First-principles data

ωB97X-D3(BJ) gives the reactant-complex minimum on the gas-phase potential energy surface for Al(CH3)3 + cyclo[OSiH2OSiH2OSiH2OSiH2] → Al(OSiH2OSiH2OSiH2OSiH2CH3)(CH3)2 (singlet; second reactant: a molecular model of a siloxane ring of four Si; surface modeled: silica) a distance between the Al and C atoms whose bond is broken in the reaction of 1.97 Å, a Mayer bond order of the Al–C bond broken in the reaction of 1.04, a distance between the Si and O atoms whose bond is broken in the reaction of 1.68 Å, a Mayer bond order of the Si–O bond broken in the reaction of 0.94, a distance between the Al and O atoms that become bonded in the reaction of 2.04 Å and a MBO of the Al–O bond that forms in the reaction of 0.35.